DFT results

With transition-state theory on ωB97M-V//r2SCAN+rVV10, we obtain for bis(1-dimethylamino-2-propoxo)nickel adsorbed on methylated amorphous SiO2 with 2.8 Si-CH3/nm² and 1.4 OH/nm² (model of SiOCH) (slab cell with a surface area of 1.45 nm²) (remark: not checked against measurements; one patch of a glass that a learned potential made; the slab may have a lower form) an activation energy for molecular desorption from the Arrhenius equation at 250 °C of 1.29 eV, a log10 of the molecular desorption rate constant in s⁻¹ at 150 °C of 3.4, a log10 of the molecular desorption rate constant in s⁻¹ at 250 °C of 6.4, a log10 of the molecular desorption rate constant in s⁻¹ at 350 °C of 8.4 and a log10 of the molecular desorption rate constant in s⁻¹ at 450 °C of 9.8. With transition-state theory on r2SCAN+rVV10, we obtain for SiCl4 adsorbed on amorphous HfO2 with 6.7 OH/nm² (slab cell with a surface area of 1.19 nm²) (remark: not checked against measurements; one patch of a glass that a learned potential made) an activation energy for molecular desorption from the Arrhenius equation at 250 °C of 1.36 eV, a log10 A (s⁻¹), molecular desorption, 250 °C of 18.2, a log10 of the molecular desorption rate constant in s⁻¹ at 150 °C of 1.9, a log10 of the molecular desorption rate constant in s⁻¹ at 250 °C of 5.1, a log10 of the molecular desorption rate constant in s⁻¹ at 350 °C of 7.2 and a log10 of the molecular desorption rate constant in s⁻¹ at 450 °C of 8.7. With transition-state theory on optB88-vdW//r2SCAN+rVV10, we obtain for H2O adsorbed on a full inhibitor layer of CF3COOH (bound by CF3COOH → C2OF3* + O* + ½ H2; 3.4 per nm²) on clean (110) surface of tungsten (slab cell with a surface area of 1.48 nm²) (remark: r2SCAN+rVV10 missed its lab check on layers' densities and losses) an activation energy for molecular desorption from the Arrhenius equation at 250 °C of 0.71 eV, a log10 of the molecular desorption rate constant in s⁻¹ at 150 °C of 7.6, a log10 of the molecular desorption rate constant in s⁻¹ at 250 °C of 9.2, a log10 of the molecular desorption rate constant in s⁻¹ at 350 °C of 10.3 and a log10 of the molecular desorption rate constant in s⁻¹ at 450 °C of 11.1.